{"compound": "Sc2RhGa", "space_group": "No. 225", "method": "DFT-r2SCAN", "CIE 1976 lightness": 60, "CIELAB a* (+ red, − green)": 10, "CIELAB yellow-blue coordinate b*": -14, "CIE 1976 a,b chroma": 18}
{"compound": "Nb3CP", "space_group": "Cmcm", "method": "DFT-r2SCAN", "CIE 1976 lightness": 78, "CIELAB a* (+ red, − green)": 0.00, "CIELAB yellow-blue coordinate b*": 1, "CIE 1976 a,b chroma": 1}
{"compound": "Sr4AuGa3", "space_group": "No. 25", "method": "DFT-r2SCAN", "CIE 1976 lightness": 72, "CIELAB a* (+ red, − green)": 5, "CIELAB yellow-blue coordinate b*": 0.00, "CIE 1976 a,b chroma": 5}
{"compound": "Ca3ZrTa3N8", "space_group": "No. 166", "method": "DFT-r2SCAN", "CIE 1976 lightness": 57, "CIELAB a* (+ red, − green)": -2, "CIELAB yellow-blue coordinate b*": -13, "CIE 1976 a,b chroma": 13}
{"compound": "MgIrAl", "space_group": "P-62m", "method": "DFT-r2SCAN", "CIE 1976 lightness": 83, "CIELAB a* (+ red, − green)": -3, "CIELAB yellow-blue coordinate b*": 3, "CIE 1976 a,b chroma": 4}
{"compound": "SrMg2Cu2", "space_group": "No. 12", "method": "DFT-r2SCAN", "CIE 1976 lightness": 88, "CIELAB a* (+ red, − green)": -1, "CIELAB yellow-blue coordinate b*": 11, "CIE 1976 a,b chroma": 11}
{"compound": "Zr4AuC2S", "space_group": "No. 187", "method": "DFT-r2SCAN", "CIE 1976 lightness": 70, "CIELAB a* (+ red, − green)": 4, "CIELAB yellow-blue coordinate b*": 1, "CIE 1976 a,b chroma": 4}
{"compound": "Y4AsTe3", "space_group": "No. 65", "method": "r²SCAN+rVV10", "CIE 1976 lightness": 52, "CIELAB a* (+ red, − green)": 3, "CIELAB yellow-blue coordinate b*": -5, "CIE 1976 a,b chroma": 5}